Calculated properties

crystal & space group & method & remark & alloy formation enthalpy from the Fm$\bar{3}$m parent compounds Ba$_2$CrNbO$_6$ and Ba$_2$CrNbS$_6$ [meV atom⁻¹] \\
\hline
Ba$_2$CrNbS$_5$O & I4mm & r2SCAN & not the ground state; doubtful: the cell and its end members may not have kept one structure & 38.88 \\